Computed values

We ran r²SCAN+rVV10 on Cs2NaCl3 in Cmcm and found that its energy separation between the two highest valence bands is 0.00 eV.
We ran r²SCAN+rVV10 on Cs2NdSmSe4 in P2/m and found that its energy separation between the two highest valence bands is 0.00 eV.
We ran r²SCAN+rVV10 on K2LiLuSb2 in Ibam and found that its energy separation between the two highest valence bands is 0.58 eV.
We ran r2SCAN on Ba2ZrGeO6 in Fm-3m and found that its energy separation between the two highest valence bands is 0.00 eV.
We ran r²SCAN+rVV10 on Rb2PtCl6 in Fm-3m and found that its energy separation between the two highest valence bands is 0.00 eV.
We ran r²SCAN+rVV10 on ordered InSe0.5S0.5 in P3m1 and found that its energy separation between the two highest valence bands is 2.83 eV.
When HgCdSe2 in Cm is calculated with r²SCAN+rVV10, the energy separation between the two highest valence bands is 0.00 eV.
When CaAl2Te4 in Cccm is calculated with r²SCAN+rVV10, the energy separation between the two highest valence bands is 0.00 eV.
We ran r2SCAN on β-Ag2MoO4 and found that its energy separation between the two highest valence bands is 0.00 eV.
When Hf3SnO8 in P2 is calculated with r2SCAN, the energy separation between the two highest valence bands is 0.02 eV.
When Ba2PrPaS6 in P2_1/c is calculated with r²SCAN+rVV10, the energy separation between the two highest valence bands is 0.00 eV.
When Bi2CdHfO6 in R3 is calculated with r2SCAN, the energy separation between the two highest valence bands is 0.04 eV.
We ran r2SCAN on Ba2PbTeO6 in C2/m and found that its energy separation between the two highest valence bands is 1.03 eV.
We ran r2SCAN on paraelectric LiNbO3 in R-3c and found that its energy separation between the two highest valence bands is 0.00 eV.
When LiRhTiO4 in Imma is calculated with r2SCAN, the energy separation between the two highest valence bands is 0.09 eV.
When CsRbB2Cl8 in P-3 is calculated with r²SCAN+rVV10, the energy separation between the two highest valence bands is 0.00 eV.
We ran r2SCAN on Tl2GaF5 in Cmcm and found that its energy separation between the two highest valence bands is 0.00 eV.
When fergusonite PrNbO4 is calculated with r2SCAN, the energy separation between the two highest valence bands is 0.08 eV.
We ran r2SCAN on CaZnF4 in I4_1/amd and found that its energy separation between the two highest valence bands is 0.00 eV.
When Rb3La2NdO6 in C2/m is calculated with r2SCAN, the energy separation between the two highest valence bands is 0.00 eV.
When Fr2NaTbBr6 in Fm-3m is calculated with r²SCAN+rVV10, the energy separation between the two highest valence bands is 0.00 eV.
When LuHSe in P-6m2 is calculated with r2SCAN, the energy separation between the two highest valence bands is 1.16 eV.
When Na3InV2O8 in C2/m is calculated with r2SCAN, the energy separation between the two highest valence bands is 0.18 eV.
When Ba4SbPO in I4mm is calculated with r²SCAN+rVV10, the energy separation between the two highest valence bands is 0.00 eV.